Computed values

TiNbAlC [P-3m1], Mo substituting for Ti, 1 in 8; LAK (remark: doubtful: it includes the strain energy of another functional's geometry); substitution energy: 0.77 eV
Ga2AlAs3 [Cm]; HSE06@PBE; calculated band gap: 1.50 eV
W, (110)-cut slab, t ≈ 13 Å, outermost W atoms replaced with Ru; DFT (PBEsol); density of states within about 0.2 eV of the Fermi level: 1.119 states/eV per atom
orthorhombic ordered W₀.₅Mo₀.₅Si₂ [Cmmm], (010) surface plane, 7.9 Å slab; DFT (PBEsol); density of states within about 0.2 eV of the Fermi level: 0.493 states/eV per atom